Simulation summary

Within hybrid DFT (HSE06), Bi on Ge's site next to P on Ge's site in diamond-cubic Ge (Fd-3m) (net spin 1 μB at charge +1 and 0 μB at charge 0) (remark: one charge is never the lowest (negative U); it has rearranged away from the named sites; one vibration describes it poorly; from an extrapolated curve; such values missed their lab check) is found to have a Huang–Rhys factor in charge state +1, starting from the geometry of charge state 0 of 44 and a Huang–Rhys factor in charge state 0, starting from the geometry of charge state +1 of 29. Within DFT (r2SCAN), a Ga atom (bonded to 4 O; 3.97 Å from the defect) at an O vacancy (charge +2; the missing O was bonded to 3 Ga; nearest metals Ga at 1.4 Å, Ga at 2.2 Å, Ga at 2.4 Å, Ga at 3.4 Å and Ga at 3.5 Å) in amorphous In-Ga oxide (In:Ga = 1:5) (remark: not checked against measurements; a learned potential made the glass; the structure isn't a minimum in HSE06; includes a lasting rearrangement of the glass; without the cell's charged background, about 0.2 eV higher per unit of positive charge; with the core hole its sign may differ) is found to have an initial-state Ga 1s core-level shift (CLS) from the mean Ga binding energy in the defect-free film of 0.10 eV and a change in the atom's initial-state Ga 1s binding energy on introducing the defect of -0.08 eV. The Lu–C complex (LuHf–CO) in monoclinic HfO<sub>2</sub> (charge 0, spin 1/2, on the O site with 3 Hf at a mean 2.08 Å, about C1 symmetry, nucleus: C with 1 O at 1.47 Å and 2 Hf at 2.14 to 2.22 Å, part of the defect and with the most spin) was studied in hybrid DFT (HSE06), where its smallest-magnitude principal value of the ¹³C hyperfine tensor equals 14.1 MHz, its principal ¹³C hyperfine coupling constant of intermediate magnitude equals 20.3 MHz, its largest-magnitude principal value of the ¹³C hyperfine tensor equals 211 MHz and its core-polarization correction to the ¹³C Fermi-contact hyperfine coupling equals -73.2 MHz. Within rev-vdW-DF2, an ordered monolayer of the sulfonic acid C18H38O3S (R-SO3H → RSO3* + ½ H2, R = octadecyl) on bare Au(111) surface (packing density 3.43 molecules/nm², 1 per supercell) (remark: this kind of calculation missed its lab check; such changes were mostly too negative; without the herringbone reconstruction) is found to have an overlayer-induced change in work function ΔW of 0.70 eV. Within PW6B95-D3(BJ)//ωB97X-D3(BJ), the metathesis reaction MoO<sub>2</sub>I<sub>2</sub> + BCl<sub>3</sub> → MoO<sub>2</sub>ClI + BCl<sub>2</sub>I in the gas phase (remark: not checked against measurements; a lower saddle may exist) is found to have a singlet TS enthalpy at 298 K with respect to the isolated reactants (step 1 of 2) of 37.9 kJ mol⁻¹. the gas-phase dissociation ScH(NMe2)2⁺ → Sc(NMe2)2 + H⁺ was studied in ωB97M-V//ωB97X-D3(BJ) (remark: not checked against measurements), where its ΔE<sub>diss</sub>(0 K) equals 9.30 eV. N on O's site near the interface of amorphous Al2O3 on amorphous InGaZnO4 (1.8 Å into the amorphous InGaZnO4 from interface 2, at a site bonded to 2 In + 2 Zn) was studied in TASK (remark: one site in one model; a metastable level in HSE06; the glass itself may hold the carrier; the same calculation in HSE06 missed its lab check), where its Fermi level above the amorphous InGaZnO<sub>4</sub> VBM at which charge states +1 and 0 have equal formation energy equals 0.42 eV and its Fermi level above the amorphous InGaZnO<sub>4</sub> VBM at which charge states 0 and -1 have equal formation energy equals 0.80 eV. The reaction Si-C + H2S → Si-SH + H-C of one molecule with one Si-C bond in amorphous silicon oxycarbide with 9% C and no H (modelled as Si42C10O64) (at one 1.89 Å bond picked as typical, with the attacked Si bonded to 2 O and 2 C, and the leaving C to 4 Si at angles of 82°, 112° and 120° to the bond, with the molecule beside it, before it reacts) was studied in r2SCAN+rVV10 (remark: the glass is a bond-switching model), where its Si···C separation of the attacked centre and the leaving atom equals 1.89 angstrom, its distance from the molecule-derived S to the attacked Si site equals 5.67 angstrom, its interatomic distance between the reacting molecule's S and the migrating H equals 1.34 angstrom and its C(leaving)–H(transferred) distance equals 6.04 angstrom. Within harmonic transition-state theory on optB88-vdW//rev-vdW-DF2, the reaction Ir(C2H4)2(Cp)* → Ir(C2H4)(Cp)* + C2H4* on Ir(211) precovered with 4.4 CO per nm² (1.82 nm² of surface per periodic cell) (remark: the same calculation in rev-vdW-DF2 missed its lab check on clean surfaces' barriers; the barrier may be far too high, as the path may not begin at the reactant's lowest pose; any barrier to entering the layer is left out) is found to have a log10 of the unblocked reaction probability per gas-surface encounter at 300 °C (no blocking by the layer) of 0.0. HNMe2 adsorbed on β-Si3N4(0001) with 6.0 Cl and 6.0 NH per nm² (undissociated, 0.67 molecules/nm²) was studied in HSE06-D3//r2SCAN+rVV10 (remark: not checked against measurements), where its E<sub>ad</sub> (negative values indicate attraction to the surface) equals -0.31 eV. Within RPBE on rescaled r2SCAN geometries, an interstitial Cl atom (Cl<sub>i</sub>) in orthorhombic Ni<sub>2</sub>Si (#62) (most stable position, Cl coordination: 4 Ni + 2 Si, Cl precursor: HCl, by-product: H<sub>2</sub>) (remark: not checked against measurements; the small cell strains the interstitial, raising its energy) is found to have a dissolution energy neglecting zero-point vibrations of 6.71 eV and an energy of solution corrected for zero-point vibrations using r2SCAN frequencies of 6.71 eV. Te on As's site next to a vacancy of Ga in zinc-blende GaAs (F-43m) (charge -1, spin 1/2, about Cs symmetry, nucleus: As with 3 Ga at 2.42 to 2.45 Å, 3.68 Å from the atom with the most spin, mean of 2 alike) was studied in r2SCAN on HSE06 geometries (remark: sensitive to the k-mesh), where its C<sub>Q</sub>(⁷⁵As) equals -55.1 MHz and its atomic spin population (Voronoi partitioning) equals 0.050 electrons.